First-principles data

Zn4BeS5 (No. 119)
functional: GGA-PBEsol
formation energy: -0.87 eV/atom

ordered Zr0.5Ti0.5N (No. 187)
functional: r²SCAN
formation energy: -1.80 eV/atom

GaAl5P5As (Cm)
functional: r²SCAN
formation energy: -0.69 eV/atom

WRb3S4 (No. 217)
functional: LDA
formation energy: -1.04 eV/atom

AlScGa6O12 (No. 148)
functional: WC
remark: doubtful: it includes the strain energy of another functional's geometry
formation energy: -2.19 eV/atom

Mn6N (No. 162)
functional: GGA-PBEsol
formation energy: -0.21 eV/atom

Na2SnZrSe4 (P2/m)
functional: optB86b-vdW
remark: doubtful: it includes the strain energy of another functional's geometry
formation energy: -1.11 eV/atom

W3Ta2Ge (No. 166)
functional: WC
formation energy: -0.03 eV/atom